First-principles data

According to WC, LaMnAl6 (space group P4/mmm, tetragonal) (no spin) (remark: doubtful: it includes the strain energy of another functional's geometry) has a total energy relative to the ferromagnetically initialized calculation of 205.4 meV per Mn atom.
According to DFT-PBEsol, Mg3HgS3Se (space group Amm2, orthorhombic) (on the lattice of Cd3HgS3Se) has a bulk modulus of 42 GPa.